Simulation summary

With DD-RSH-CAM, we obtain for a Sr_Si center in orthorhombic disilicon dinitride oxide (Si₂ON₂) in Cmc2₁ a distance from the Sr atom to its nearest neighbour, O (charge +1) of 2.23 Å, a displacement of the Sr atom from the lattice site (charge +1) of 2.59 Å, a distance from the Sr atom to its nearest neighbour, O (charge 0) of 2.19 Å and a displacement of the Sr atom from the lattice site (charge 0) of 2.09 Å.
Calculations on Sr on Zr's site in Pb2ZrTiO6 in R3m with DD-RSH-CAM (remark: this charge state isn't settled) yield a distance from the Sr atom to its nearest neighbour, O (charge +2) of 2.28 Å, a displacement of the Sr atom from the lattice site (charge +2) of 0.26 Å, a distance from the Sr atom to its nearest neighbour, O (charge -2) of 2.27 Å and a displacement of the Sr atom from the lattice site (charge -2) of 0.06 Å.
Calculations on a Sr_Sn center in rutile tin(IV) oxide in P4₂/mnm with DD-RSH-CAM (remark: this charge state isn't settled) yield a distance from the Sr atom to its nearest neighbour, O (charge +4) of 2.23 Å and a displacement of the Sr atom from the lattice site (charge +4) of 0.96 Å.